Calculated properties

NbMoGe4 [Pmc21] by DFT-PBEsol => lattice parameter a 3.437 Å, b lattice parameter 8.762 Å, c 6.393 Å
CdSnSi2O6 [C2/c, monoclinic] by DFT (r2SCAN) => lattice parameter a 10.66 Å, b lattice parameter 9.177 Å, c 5.441 Å
ordered In0.5Ga0.25Al0.25P [P1, triclinic], zinc dopant on a gallium site (Zn_{Ga}), under -2% of biaxial strain in the (001) plane (on the ordered crystal's own axes), 1 in 4 by DFT-PBEsol => lattice parameter a 3.918 Å, b lattice parameter 6.788 Å, c 7.049 Å, average bond length at the dopant site (4 nearest neighbors) 2.343 Å, ΔV_atom/V_atom 0.126 %
ordered Na3OBr0.5Cl0.5 [Fm-3m, cubic] by DFT (r2SCAN) => lattice parameter a 8.991 Å